Simulation summary

MgCd2Te3 (P3m1) by DFT-HSE06 -> calculated band gap 1.8 eV
Al4As3Sb(010) slab (Cm, monoclinic), 10.3 Å film by HSE06@PBE -> electron affinity 4.2 eV
rock-salt TiN(110) slab, 9.0 Å film by DFT-PBE -> surface energy per unit area 2.6 J/m^2
Hf2GeSiO8 (C2/m, monoclinic) by DFT-r2SCAN -> E_f -3.0 eV per atom
InGaN2 (P3m1, trigonal), neutral O interstitial defect (O_{i}), 36-atom cell by DFT-PBEsol -> maximum change in position of a host atom 0.605 Å
TaW2Ge2Si4(010) slab (Cm, monoclinic), 9.2 Å film by DFT-PBEsol -> mean density of states in a window of roughly ±0.2 eV centred on EF 0.663 states/eV per atom
InGaSSe (R3m, rhombohedral), 2D sheet, 2 layers by PBE+D3(BJ) -> energy of cleavage 0.3 J/m^2
GeSi2N4(010) slab (P21/m, monoclinic), 7.5 Å film by DFT (LDA) (remark: doubtful: it includes the strain energy of another functional's geometry) -> surface energy per unit area 2.8 J/m^2
Nb2C (P-3m1, trigonal), neutral Nb monovacancy (VNb), 27-atom cell by DFT-PBE -> mean outward NN displacement Δr around the defect 0.090 Å, maximum change in position of a host atom 0.090 Å
Sc5AlN6 (C2/m) by PW91 (remark: doubtful: it includes the strain energy of another functional's geometry) -> E_f -1.8 eV per atom
In4Te2SeS (Pm, monoclinic), 2D sheet, 2 layers by DFT (LDA) -> valence band maximum below the vacuum level 5.5 eV
Hf4PtCd(100) slab (C2/m, monoclinic), 17.3 Å film by DFT-PBE -> mean density of states in a window of roughly ±0.2 eV centred on EF 1.016 states/eV per atom
Au3Cu (P4/mmm, tetragonal), In at the Au position (InAu) (site 1 of 2), under +1.5% of biaxial strain in the (001) plane, 1 in 24 by DFT-PBE -> mean density of states in a window of roughly ±0.4 eV centred on EF 0.302 states/eV per atom
InAlSb2 (I-42d, tetragonal), Te at the Sb position (TeSb), 1 in 16 by DFT-PBE (remark: doubtful: it includes the strain energy of another functional's geometry) -> energy of substitution -0.2 eV
SrFePdGe2(100) slab (I-4m2, tetragonal), 4.2 Å film by DFT-PBEsol -> mean nearest-neighbor separation 2.536 Å, geometric slab thickness excluding atomic radii 2.469 Å, minimum distance between any two atoms 2.390 Å
InAlGa2O6 (R3, rhombohedral) by SevenNet-0 (machine-learned potential) -> cell volume per atom 10 A^3/atom
ZnCd3TeSe2S (Cm) by Stillinger-Weber (force field) -> K0 57 GPa
NbAs2 (C2/m) by DFT (LDA) (remark: doubtful: it includes the strain energy of another functional's geometry) -> E_f -0.6 eV per atom
CdZn4S3Te2(11-20) slab (R3m, rhombohedral), 8.3 Å film by PET-MAD-S 1.6 (machine-learned potential) -> surface energy per unit area 0.3 J/m^2
In2TeSe (P63mc, hexagonal), Pb at the In position (PbIn) (next to 1 In and 3 Te), 1 in 16 by rev-vdW-DF2 (remark: doubtful: the moment doesn't fit the electron count, so bands are partly filled on this k-mesh) -> calculated HOMO-LUMO energy gap ΔEHL 0.000 eV
L12 FePd3 (Pm-3m) by DFT-PBE -> length of lattice vector a 3.888 Å, mass density 10.60 g cm⁻³, mean nearest-neighbor separation 2.749 Å, minimum distance between any two atoms 2.749 Å; vs experiment: a = 3.855 Å (Cu3Au type, X-ray diffraction)
Ni2GaAl(110) slab (Fm-3m, cubic), 4.1 Å film by PET-MAD-S 1.6 (machine-learned potential) -> surface energy per unit area 1.6 J/m^2
HfSi2(100) slab (Fddd, orthorhombic), 6.3 Å film by DFT-PBE -> mean nearest-neighbor separation 2.569 Å, geometric slab thickness excluding atomic radii 5.000 Å, minimum distance between any two atoms 2.501 Å
IrNiSi2 (Pmc21), (010) surface, 17.9 Å film by PW91 -> E_vac − EF 4.7 eV